## monoclinic SrAgO2 [C2/m]
PBEsol results
elastic Debye temperature: 316.6 K